DFT results

Ag1 Pt1 Ru6 [P2/m] by MS0 (remark: doubtful: it includes the strain energy of another functional's geometry) → formation energy from the elements 0.19 eV/atom
Al2 Mn1 Pt4 V1 [P4mm] by r2SCAN → electronic DOS in a window of about ±0.4 eV centered on the Fermi energy 0.379 states/eV per atom, maximum spin magnetic moment on a single atom 3.914 μ_B
Ba1 F6 Mn2 [P-31m], parallel spin configuration by GW (G0W0 from r2SCAN) → calculated E_g 5.84 eV
Si7C3 [Cm] by r2SCAN → formation energy from the elements 0.27 eV/atom
Sr2W2N5 [C2/m] by r2SCAN → electronic DOS in a window of about ±0.2 eV centered on the Fermi energy 0.159 states/eV per atom
Ag1 Cs5 O2 Te1 [P4/mmm] by PBEsol → electron effective mass m* 0.48 mₑ
Fe3 Mo2 Ni4 [C2/m] by r2SCAN (remark: doubtful) → electronic DOS in a window of about ±0.2 eV centered on the Fermi energy 0.610 states/eV per atom, spin polarisation near the Fermi level -38.28 %, maximum spin magnetic moment on a single atom 2.634 μ_B
Ba2Ca2Hg2AsPBi2 [Cm] by MACE-MPA-0+D3(BJ) (machine-learned potential) (remark: without LO-TO splitting) → highest-frequency Γ mode without LO–TO splitting 226 cm^-1
As2 Fe1 Nb4 Zr2 [Amm2] by PBEsol+DMFT → largest persistent d-electron local moment in the paramagnet 0.178 μ_B, highest instantaneous on-site magnetic moment of the d electrons 1.763 μ_B, QP mass enhancement 1.134
Al2 N1 Zn1 [Cmcm] by PBEsol → volume 12.0 A^3/atom
F3 H1 Li4 [Pm-3m], uniaxial strain ε = -1.5% along [111] by HSE06 (remark: doubtful: two programs disagree under PBEsol) → electron effective mass m* 1.21 mₑ
B5PAs4 [R3m] by r2SCAN-L → volume 13.4 A^3/atom
Cu1 Ge1 Sr2 [R3m] by MACE-MPA-0 (machine-learned potential) → formation energy from the elements -0.39 eV/atom
C10H11NTe [P-1], at a pressure of 2 GPa by optB88-vdW → calculated minimum vertical band gap 2.647 eV
Al3 As2 In3 Sb4 [P3m1] by PET-OMat-S (machine-learned potential) → formation energy from the elements -0.17 eV/atom
Hf1 Sb1 [P63/mmc] by WC → calculated E_g 0.00 eV